DFT results

Calculations on FeCoSi (space group Pnma) with LDA (remark: doubtful: it includes the strain energy of another functional's geometry) yield a ΔEf of -0.52 eV/atom. With AM05, we obtain for ordered AgGaSe0.5Te1.5 (space group C2, monoclinic) a ΔEf of -0.25 eV/atom. With r²SCAN, we obtain for HfCo4Ge6 (hafnium cobalt germanide) (space group I-42m, tetragonal) a ΔEf of -0.17 eV/atom. Calculations on Co2NiB (cobalt nickel boride) (space group I-4, tetragonal) with GGA-PBEsol yield a ΔEf of -0.22 eV/atom. With GGA-PBEsol, we obtain for Cd2Ir2AlSn3 (space group Cm) a ΔEf of -0.25 eV/atom. With r²SCAN, we obtain for PdCrO4 (palladium chromium oxide) (space group I41md, tetragonal) a ΔEf of -1.30 eV/atom. Calculations on ordered PdSe1.5S0.5 (space group P-3m1, trigonal) with vdW-DF3-opt1 (remark: doubtful: it includes the strain energy of another functional's geometry) yield a ΔEf of -0.31 eV/atom. With GGA-PBEsol, we obtain for ordered Ta0.5Nb1.5TiC3 (space group C2/m, monoclinic) a ΔEf of -0.77 eV/atom.